First-principles data

* Cd$_{3}$ZnHgSeTe$_{4}$ in Pm, No. 6: HSE06 calculated E$_{gap}$ 1.08 eV
* V$_{5}$GaAl$_{2}$(100) surface in I4/mmm, No. 139, 9.1 Å thick: HSE06 calculated E$_{gap}$ 0.00 eV
* TiFePt$_{2}$(100) surface in I4/mmm, No. 139, 3.8 Å thick: PBEsol+DMFT calculated E$_{gap}$ 0.00 eV
* SrAu$_{2}$SnSe$_{4}$(010) surface in I222, No. 23, 7.9 Å thick: PBEsol calculated E$_{gap}$ 1.05 eV